Computed values

We ran DFT-r2SCAN on AlB12C2 [No. 8] and found that its bulk modulus is 232 GPa. We ran DFT-r2SCAN on Ru3P2 [No. 164] and found that its bulk modulus is 237 GPa. When ScZr2Zn9 [No. 166] is calculated with DFT-r2SCAN, the bulk modulus is 106 GPa. We ran DFT-r2SCAN on Nb2PdSi2 [C2/m] and found that its bulk modulus is 199 GPa. We ran DFT-r2SCAN on Ti3Zn2O [No. 213] and found that its bulk modulus is 150 GPa. When BaSrAg5Al5 [No. 38] is calculated with DFT-r2SCAN, the bulk modulus is 63 GPa. When Y5RhAg4 [No. 123] is calculated with DFT-r2SCAN, the bulk modulus is 79 GPa. We ran DFT-r2SCAN on Y6Al2CN [Fm-3m] and found that its bulk modulus is 89 GPa. When tavorite LiCo(SO4)F is calculated with r2SCAN+U, the bulk modulus is 67 GPa. When SrYAgS3 [No. 12] is calculated with DFT-r2SCAN, the bulk modulus is 64 GPa. When ZrV(PO4)2 [C2/m] is calculated with r2SCAN+U, the bulk modulus is 94 GPa. When Mn2Rh3Pt4 [No. 12] is calculated with DFT-r2SCAN, the bulk modulus is 224 GPa.